Calculated properties

With r2SCAN, we obtain for GaIn$_{2}$N$_{6}$Sc$_{3}$ (space group #6) a lattice constant a of 4.539 Å, a lattice constant b of 4.535 Å and a lattice constant c of 7.110 Å.

With r2SCAN, we obtain for Ga on the Zn site (Ga$_{\mathrm{Zn}}$) in AlCuPdZn (space group #99) (sublattice concentration 1/8) a lattice constant a of 3.019 Å, a lattice constant c of 5.893 Å, a mean distance from the doped site to its 14 nearest neighbours of 2.781 Å and a change in volume per atom of 0.293 %.

With r2SCAN, we obtain for Cr substituting for Pt in PtN2 (space group Pa-3) (1 in 8) a lattice constant a of 4.830 Å, a mean distance from the doped site to its 6 nearest neighbours of 2.078 Å and a change in volume per atom of 0.124 %.

Calculations on trigonal Mo3ReS4Se4 (space group P3m1) with r²SCAN+D3(BJ) yield a lattice constant a of 3.234 Å and a lattice constant c of 25.17 Å.

Calculations on Si on the As site (Si$_{\mathrm{As}}$) in AsCNbTa (space group #164) (sublattice concentration 1/8) with r2SCAN yield a lattice constant a of 3.330 Å, a lattice constant c of 11.86 Å, a mean distance from the doped site to its 6 nearest neighbours of 2.643 Å and a change in volume per atom of -0.392 %.

Calculations on Br$_{2}$IZr (space group #63) with r²SCAN+D3(BJ) yield a lattice constant a of 11.81 Å, a lattice constant b of 7.247 Å, a lattice constant c of 6.310 Å, a density of 4.649 g/cm³, a mean distance to the nearest neighbour of 2.750 Å and a mean distance from I to its 2 nearest neighbours of 2.903 Å.

With PBEsol, we obtain for MgEr2 (space group I4/mmm) a lattice constant a of 3.625 Å, a lattice constant c of 13.17 Å, a density of 6.887 g/cm³, a mean distance to the nearest neighbour of 3.271 Å and a shortest distance between two atoms of 3.271 Å.

With r2SCAN, we obtain for Ni on the Rh site (Ni$_{\mathrm{Rh}}$) in La$_{7}$Rh$_{3}$ (space group #186) (sublattice concentration 1/12) a lattice constant a of 10.12 Å, a lattice constant c of 6.610 Å, a mean distance from the doped site to its 9 nearest neighbours of 3.187 Å and a change in volume per atom of 0.034 %.

Calculations on Al on the Ge site (Al$_{\mathrm{Ge}}$) (next to 6 Se) in Ge$_{2}$SSe$_{7}$Sn$_{2}$ (space group #1) (sublattice concentration 1/4) with r²SCAN+D3(BJ) yield a lattice constant a of 3.669 Å, a lattice constant b of 6.373 Å, a lattice constant c of 12.90 Å, a mean distance from the doped site to its 6 nearest neighbours of 2.574 Å and a change in volume per atom of -0.518 %.

With r2SCAN, we obtain for Sn on the Bi site (Sn$_{\mathrm{Bi}}$) (site 1 of 2) in AsAuBi$_{2}$ (space group #160) (7.14% Sn doping) a lattice constant a of 4.039 Å, a lattice constant c of 22.23 Å, a mean distance from the doped site to its 6 nearest neighbours of 2.918 Å and a change in volume per atom of -0.504 %.

Calculations on As$_{2}$BaNa$_{4}$ (space group #166) with HSE06 yield a lattice constant a of 5.001 Å, a lattice constant c of 26.22 Å, a density of 3.325 g/cm³, a mean distance to the nearest neighbour of 3.023 Å and a shortest distance between two atoms of 2.892 Å.

With r2SCAN, we obtain for Re on the Ge site (Re$_{\mathrm{Ge}}$) in scheelite-type GeO$_{4}$Zr (sublattice concentration 1/8) a lattice constant a of 4.900 Å, a lattice constant c of 10.56 Å, a mean distance from the doped site to its 4 nearest neighbours of 1.906 Å and a change in volume per atom of 0.818 %.

With r2SCAN, we obtain for C on the Zn site (C$_{\mathrm{Zn}}$) in Cu$_{2}$GeTe$_{4}$Zn (space group #121) (sublattice concentration 1/4) a lattice constant a of 6.054 Å, a lattice constant c of 11.59 Å, a mean distance from the doped site to its 4 nearest neighbours of 2.272 Å and a change in volume per atom of -2.456 %.

With r2SCAN, we obtain for Sn on the Mg site (Sn$_{\mathrm{Mg}}$) (4-fold site) in AlBa$_{2}$In$_{4}$Mg$_{3}$ (space group #21) (sublattice concentration 1/9) a lattice constant a of 6.837 Å, a lattice constant b of 6.881 Å, a lattice constant c of 12.26 Å, a mean distance from the doped site to its 4 nearest neighbours of 2.935 Å and a change in volume per atom of 0.369 %.

With r2SCAN, we obtain for WPd4Au (space group Pmmm) a lattice constant a of 2.781 Å, a lattice constant b of 3.989 Å, a lattice constant c of 8.275 Å, a density of 14.59 g/cm³, a mean distance to the nearest neighbour of 2.670 Å and a shortest distance between two atoms of 2.642 Å.

Calculations on Pt$_{4}$Si (space group #129) with r2SCAN yield a lattice constant a of 3.951 Å, a lattice constant c of 9.857 Å, a density of 17.45 g/cm³, a mean distance to the nearest neighbour of 2.499 Å and a shortest distance between two atoms of 2.412 Å.

Calculations on Sb on the Hg site (Sb$_{\mathrm{Hg}}$) (site 5 of 7) in Hg$_{7}$Se$_{2}$Te$_{5}$ (space group #1) (sublattice concentration 1/14) with r2SCAN yield a lattice constant a of 4.673 Å, a lattice constant b of 7.970 Å, a lattice constant c of 13.60 Å, a mean distance from the doped site to its 4 nearest neighbours of 2.897 Å and a change in volume per atom of 1.972 %.

With r2SCAN, we obtain for Al$_{6}$AsIn$_{2}$Sb$_{7}$ (space group #156) a lattice constant a of 4.381 Å and a lattice constant c of 28.87 Å.

Calculations on Pt on the Hg site (Pt$_{\mathrm{Hg}}$) in stannite Cu$_{2}$GeHgS$_{4}$ (sublattice concentration 1/4) with r2SCAN yield a lattice constant a of 5.517 Å, a lattice constant c of 10.27 Å, a mean distance from the doped site to its 4 nearest neighbours of 2.358 Å and a change in volume per atom of -1.849 %.

With r2SCAN, we obtain for Br$_{5}$Li$_{3}$Tl$_{2}$ (space group #12) a lattice constant a of 14.62 Å, a lattice constant b of 4.220 Å and a lattice constant c of 10.16 Å.

Calculations on CoRhTa$_{4}$ (space group #124) with r2SCAN yield a lattice constant a of 6.181 Å, a lattice constant c of 5.070 Å, a density of 15.19 g/cm³, a mean distance to the nearest neighbour of 2.570 Å and a shortest distance between two atoms of 2.535 Å.

With r2SCAN, we obtain for CuLa$_{3}$S$_{7}$Sn (space group #173) a lattice constant a of 10.34 Å and a lattice constant c of 6.134 Å. Experiment gives it a = 10.27 Å (hexagonal).

Calculations on Bi on the Nb site (Bi$_{\mathrm{Nb}}$) in AlNbRu$_{2}$ (space group #225) (12.5% Bi doping) with r2SCAN yield a lattice constant a of 6.174 Å, a mean distance from the doped site to its 8 nearest neighbours of 2.702 Å and a change in volume per atom of 0.957 %.

With r2SCAN, we obtain for BiCdK (space group #129) a lattice constant a of 4.951 Å, a lattice constant c of 8.325 Å, a density of 5.867 g/cm³, a mean distance to the nearest neighbour of 3.248 Å and a mean distance from Cd to its 4 nearest neighbours of 3.054 Å.